{"formula": "As in place of one Si atom 5.1 Å below the Si-terminated PtSi(011) surface", "case": "axes b < a < c", "xc": "rev-vdW-DF2", "remark": "this method missed its lab check on pure metals", "energy change on replacing one silicon atom with arsenic drawn from gaseous AsH3 less 3/2 H2, the removed atom going to solid silicon [eV]": 0.33}
{"formula": "Si_Ir in IrSi(011) (Si termination, depth 3.5 Å)", "case": "axes b < a < c", "xc": "r2SCAN+rVV10 on rescaled rev-vdW-DF2 geometries", "remark": "the same calculation in rev-vdW-DF2 missed its lab check on pure metals; a whole plane shifted sideways, so it may depend on the slab's size", "Si-for-Ir substitution energy vs. solid silicon and iridium [eV]": 1.44}
{"formula": "one Ru atom filling a single Si vacancy 3.8 Å beneath the Co/Si-terminated (110) facet of CoSi2", "xc": "RPBE on rescaled rev-vdW-DF2 geometries", "remark": "the same calculation in rev-vdW-DF2 missed its lab check on pure metals", "Ru-for-Si substitution energy vs. solid ruthenium and silicon [eV]": 0.76}
{"formula": "one hydrogen atom incorporated on the aluminum sublattice of IrAl at 2.2 Å below the Al/Ir-terminated (110) face", "case": "H sits at the side of the vacancy, whose formation is included", "xc": "RPBE on rescaled rev-vdW-DF2 geometries", "remark": "the same calculation in rev-vdW-DF2 missed its lab check on pure metals", "substitution energy (H taken from gaseous ½ H2, Al returned to solid Al) [eV]": 2.87, "energy change on moving the impurity to this site from an equivalent site 4.4 Å below the surface [eV]": 0.08}
{"formula": "Ni-doped stepped Ru(10-15) (one dopant atom on the Ru site 3.9 Å below the surface)", "xc": "RPBE on rescaled rev-vdW-DF2 geometries", "remark": "the same calculation in rev-vdW-DF2 missed its lab check on pure metals", "substitutional defect formation energy E_f (μ_Ni from ferromagnetic bulk Ni, μ_Ru from bulk Ru) [eV]": 0.33}
{"formula": "Ta in place of one W atom in the top plane of the W(110) surface", "xc": "rev-vdW-DF2", "remark": "this method missed its lab check on pure metals", "Ta-for-W substitution energy vs. solid tantalum and tungsten [eV]": -0.66, "energy change on moving the impurity to this site from an equivalent site 4.4 Å below the surface [eV]": -0.17}
{"formula": "one Ga atom filling a single Ru vacancy 2.1 Å beneath the Al/Ru-terminated (110) facet of RuAl", "xc": "BEEF-vdW on rescaled rev-vdW-DF2 geometries", "remark": "the same calculation in rev-vdW-DF2 missed its lab check on pure metals", "energy change on replacing one ruthenium atom with gallium drawn from gaseous GaH3 less 3/2 H2, the removed atom going to solid ruthenium [eV]": -1.10, "energy change on moving the impurity to this site from an equivalent site 4.2 Å below the surface [eV]": -0.38}
{"formula": "Ru in place of one Pd atom 3.9 Å below the Pd(100) surface", "xc": "rev-vdW-DF2", "remark": "this method missed its lab check on pure metals", "Ru-for-Pd substitution energy vs. solid ruthenium and palladium [eV]": 0.43}
{"formula": "Mo(110) with one top-layer Mo atom replaced by Rh", "xc": "rev-vdW-DF2", "remark": "this method missed its lab check on pure metals", "Rh-for-Mo substitution energy vs. solid rhodium and molybdenum [eV]": -0.42, "energy change on moving the impurity to this site from an equivalent site 4.4 Å below the surface [eV]": -0.96}
{"formula": "Ag in place of one Rh atom 3.7 Å below the Rh(100) surface", "xc": "BEEF-vdW on rescaled rev-vdW-DF2 geometries", "remark": "the same calculation in rev-vdW-DF2 missed its lab check on pure metals", "Ag-for-Rh substitution energy vs. solid silver and rhodium [eV]": 1.09}
{"formula": "Cu(110) with one top-layer Cu atom replaced by Hf", "xc": "RPBE on rescaled rev-vdW-DF2 geometries", "remark": "the same calculation in rev-vdW-DF2 missed its lab check on pure metals", "Hf-for-Cu substitution energy vs. solid hafnium and copper [eV]": 0.64, "energy change on moving the impurity to this site from an equivalent site 3.7 Å below the surface [eV]": 0.32}
{"formula": "Ge_Al in NiAl(100) (Al termination, depth 5.7 Å)", "xc": "RPBE on rescaled rev-vdW-DF2 geometries", "remark": "the same calculation in rev-vdW-DF2 missed its lab check on pure metals; the clean slab may be magnetic", "Ge-for-Al substitution energy vs. solid germanium and aluminum [eV]": 1.12}
{"formula": "one N atom filling a single Si vacancy 4.9 Å beneath the Ni/Si-terminated (111) facet of NiSi", "case": "axes b < a < c", "xc": "BEEF-vdW on rescaled rev-vdW-DF2 geometries", "remark": "the same calculation in rev-vdW-DF2 missed its lab check on pure metals", "energy change on replacing one silicon atom with nitrogen drawn from gaseous NH3 less 3/2 H2, the removed atom going to solid silicon [eV]": 3.78}
{"formula": "Pt in place of one Al atom 1.1 Å below the Al-terminated Al3Ti(110) surface", "xc": "r2SCAN+rVV10 on rescaled rev-vdW-DF2 geometries", "remark": "the same calculation in rev-vdW-DF2 missed its lab check on pure metals", "Pt-for-Al substitution energy vs. solid platinum and aluminum [eV]": -0.76, "energy change on moving the impurity to this site from an equivalent site 4.0 Å below the surface [eV]": -0.72}
{"formula": "one arsenic atom incorporated in MnP-type RhSi at the rhodium lattice site 0.8 Å below the (011) surface terminated by silicon", "case": "axes b < a < c, As relaxes off the site", "xc": "r2SCAN+rVV10 on rescaled rev-vdW-DF2 geometries", "remark": "the same calculation in rev-vdW-DF2 missed its lab check on pure metals; metastable, as the impurity lies lower away from the site", "energy change on replacing one rhodium atom with arsenic drawn from gaseous AsH3 less 3/2 H2, the removed atom going to solid rhodium [eV]": 1.27}
{"formula": "single Pt-for-Ni substitution 0.7 Å under the terminating Si plane of NiSi2(111)", "xc": "rev-vdW-DF2", "remark": "this method missed its lab check on pure metals", "incorporation energy of Pt in place of Ni with respect to crystalline Pt and ferromagnetic crystalline Ni [eV]": -0.12, "energy change on moving the impurity to this site from an equivalent site 3.8 Å below the surface [eV]": -0.13}